| compound | space group | method | remark | formation energy referenced to the Fd-3m phases of Ca2Ta2O7 and Sn2Ta2O7 [meV/atom] |
|---|---|---|---|---|
| orthorhombic CaSnTa2O7 | Imma | SCAN | doubtful: it includes the strain energy of another functional's geometry | -4.228 |